DFT results

Formula, Symmetry, System, Functional, Remark, Workfunction [eV]
CuIn6Sb2, P-62m, "(10-10) surface, 13.6 Å film", BEEF-vdW, -, 4.21
(010)-oriented La3In2Ga2 surface, C2/m, film 8.3 angstroms in thickness, PBEsol, -, 3.20
(10-10)-oriented LaScCu4 surface, P6/mmm, film 3.7 angstroms in thickness, r2SCAN+rVV10, -, 4.34
(11-20)-oriented Mn6CN2 surface, P-31m, film 9.4 angstroms in thickness, HSE06, doubtful, 3.23